Q: What does rev-vdW-DF2 give for Zn(C2H5)(dmap) adsorbed on Cu(111) (dmap: 1-dimethylamino-2-propoxide)?
A: The shortest adsorbate-to-substrate Zn–Cu bond distance is 2.58 Å, the shortest adsorbate-to-substrate O–Cu bond distance is 2.02 Å, the intramolecular Zn–C bond length of the adsorbed species is 2.02 Å, the maximum C-C bond length within the adsorbate is 1.53 Å, the intramolecular Zn–O bond length of the adsorbed species is 2.02 Å and the intramolecular C–O bond length of the adsorbed species is 1.42 Å.